Computed values

Compound	Symmetry	Case	Functional	Upper cut-off frequency enclosing 50% of the integrated spectral thermal conductivity κ(ω) [1/cm]	Upper cut-off frequency enclosing 90% of the integrated spectral thermal conductivity κ(ω) [1/cm]
monoclinic ordered Mg0.5Hg0.5O	C2/c	300 K	r²SCAN	68	203